Simulation summary

With a dielectric-dependent hybrid with spin–orbit coupling, we obtain for PbGeO3/NaSbO3, coherently strained to (001)-oriented La0.5Y0.5AlO3 (remark: this method failed a lab check: barrier for electrons) a conduction band lineup (NaSbO3 measured from PbGeO3) of 1.17 eV.
With a dielectric-dependent hybrid with spin–orbit coupling, we obtain for β-AlxIn1−xGaO3 (x = 0.75)/β-Al1.5In0.25Ga0.25O3, coherently strained to (−201)-oriented β-Al1.25In0.5Ga0.25O3 a conduction band lineup (β-Al1.5In0.25Ga0.25O3 measured from β-Al0.75In0.25GaO3) of 0.466 eV, a theoretical band gap of β-Al0.75In0.25GaO3 of 5.44 eV and a theoretical band gap of β-Al1.5In0.25Ga0.25O3 of 6.17 eV.